{"formula": "gas-phase dissociative electron attachment e⁻ + MoCp2Cl → MoCp2 + Cl⁻", "xc": "PBE0-D3(BJ)//ωB97X-D3(BJ)", "remark": "not checked against measurements", "Eth (thermochemical, 0 K) [eV]": -0.06}
{"formula": "gas-phase ion-pair process e⁻ + Hf(NH2)4 → Hf(NH2)3⁺ + NH2⁻ + e⁻", "xc": "B2GP-PLYP-D3(BJ)//ωB97X-D3(BJ)", "remark": "not checked against measurements", "Eth (thermochemical, 0 K) [eV]": 9.73}